Simulation summary

Ba2Ag (I4/mmm) was studied in PBEsol+D3(BJ) (remark: doubtful: it includes the strain energy of another functional's geometry), where its E_form equals -0.07 eV per atom.

Within BEEF-vdW, the (101) surface plane of Ta₅W₄Mo (P4/mmm) (t_film = 12.6 Å) (remark: doubtful: it includes the strain energy of another functional's geometry) is found to have a surface formation energy of 3.52 J m⁻².

The (11-20) surface of NaMgCuF6 (P312) (5.1 Å film) was studied in HISS (remark: doubtful: the run may have ended in a false, metastable or unconverged electronic or spin state), where its net spin moment equals 0.00 μ_B/atom.

Within HSE, a Re substitutional on Mo (Re_Mo) in TaVMoRu (P4mm) (1/8 substitution) is found to have an energy of substitution of -0.58 eV.

The (110) surface of Ta5Mn4Fe (P4/mmm) (4.3 Å film) was studied in GGA-PBEsol (remark: doubtful), where its degree of spin polarisation around EF equals -21.32 %.

Within GGA-PBEsol, the (100) surface plane of BaIrNiSi₂ (I-4m2) (t_film = 8.0 Å) is found to have a surface formation energy of 1.13 J m⁻².

A Cl substitutional on O (Cl_O) (site 2 of 8) in MgNb₃O₈ (Cm) (with 12.5% chlorine) was studied in vdW-DF3-opt2, where its electronic DOS in a window of about ±0.4 eV centered on the Fermi energy equals 0.367 states/eV per atom.

The (10-10) surface plane of Rh₃Sn (P6₃/mmc) (t_film = 14.5 Å) was studied in LDA, where its computed Eg equals 0.00 eV.

Within HSE, TlMo2O2Cl7 (P-1) (remark: doubtful) is found to have a computed max. energy gap near EF of 2.419 eV.

Within HISS, the (010) surface plane of Ba₂N₂At (C2/c) (t_film = 8.8 Å) is found to have a computed Eg of 1.17 eV.

Within r²SCAN, Y₂Co₂Ga (P4/mbm) is found to have an electronic DOS in a window of about ±0.4 eV centered on the Fermi energy of 0.789 states/eV per atom, a degree of spin polarisation around EF of -33.81 % and a largest on-site spin moment of 1.417 μ_B.

Within HSE, MgCd₃SeTe₃ (Pm) is found to have a direction-averaged hole mass mh (harmonic mean) of 0.282 mₑ and an enthalpy of mixing ΔH_mix from the Amm2 end members Cd₄SeTe₃ and Mg₄SeTe₃ of 0.928 meV atom⁻¹.

Within GGA-PBEsol, YRuZn2 (I4/mmm) is found to have an E_form of -0.26 eV per atom.

The (100) surface of Pd2Au5Ag2 (C2/m) (8.5 Å film) was studied in r²SCAN, where its surface formation energy equals 1.32 J m⁻².

A Cd substitutional on Al (Cd_Al) (next to 4 As) in GaAl₃PAs₃ (Amm2) (1/18 substitution) was studied in r²SCAN, where its cell parameter a equals 3.988 Å, its unit-cell edge length b equals 7.978 Å, its lattice constant c equals 11.27 Å, its mean dopant–neighbour distance over the 4 closest atoms equals 2.581 Å and its relative change in volume per atom equals 0.821 %.

Cs4BeP2 (R-3m) was studied in PET-OMAD-S (machine-learned potential), where its bulk modulus B equals 16 GPa.